Simulation summary

With MACE-MPA-0 (machine-learned potential), we obtain for intermetallic TaCr2Mn (F-43m, cubic) a cell volume per atom of 13 Å³/atom.
Calculations on Pb5SSe2Te2 (R3m, rhombohedral) with PBEsol yield a lowest optical phonon frequency at Γ (imaginary shown as negative) of 30.18 cm^-1.
With HSE06+D3(BJ), we obtain for Sn2SSeTe2 (P3m1, trigonal) (-1% biaxial strain in the (0001) plane) a DOS within ~0.2 eV of E_F of 0.126 states/eV per atom, an E_strained − E_unstrained of 1.970 meV per atom and a mean in-plane stress (negative in compression) of -1.186 GPa.
Calculations on Rb2MnI4 (I4/mmm) (-0.75% biaxial strain in the (001) plane) with HSE06 yield a net spin moment of 0.0 μB/atom.
With AM05, we obtain for intermetallic LaZr3 (P4/mmm, tetragonal) a formation energy from the elements of 0.1 eV/atom.
With HSEsol, we obtain for Cu2LiSbS4 (I-42m, tetragonal) a calculated E_gap of 1.5 eV.
Calculations on Tl3H2F (Immm, orthorhombic) (at 1.5 GPa) with PBEsol (remark: without LO-TO splitting) yield a maximum zone-center phonon frequency (no LO-TO splitting) of 608 cm^-1.
With r2SCAN, we obtain for Mg4RhAg (P4/mmm) (at 1.5 GPa) a volumetric strain of -2.173 %.